Simulation summary

crystal & space group & system & method & result \\
\hline
Hf2MnVPt4 & Cmmm & on the lattice of Mo2MnVPt4 & PBEsol+DMFT & largest persistent d-electron local moment in the paramagnet 3.107 Bohr magnetons; maximum equal-time d-shell moment 3.355 Bohr magnetons \\
CuCo3Pt2 & P2/m & - & PET-OMat-S (machine-learned potential) & B_0 179 GPa \\
W₂TiTa & Fm-3m, no. 225 & - & mBEEF & near-Fermi-level density of states (DOS, window half-width ≈ 0.2 eV) 1.103 states/eV per atom; ⟨v_F⟩ 5.542 10⁵ m/s \\
Mg₂LaBa & P4/mmm, no. 123 & - & DFT (PBEsol) & B_0 26 GPa \\
Ag₂ScLaF₈ & I4/mmm, no. 139 & - & r2SCAN meta-GGA & ΔE_f -3.2 eV atom⁻¹ \\
CuGeF₆ & P-1, no. 2 & biaxially strained by -1% in the (001) plane & DFT (PBEsol) & volume per atom 12 Å³/atom \\
Cd₂Cs₂SSe₂ & C2/m, no. 12 & - & RS-DDH & theoretical direct gap E_g,dir 2.875 eV \\
SnTlMn & I4mm, no. 107 & - & WC & magnetization M 1.2 μ_B/atom \\